Calculated properties

[r2SCAN+rVV10] rhombohedral Zr3O (11-23)/orthorhombic nickel monosilicide (111) junction: shortest distance across = 1.95 Å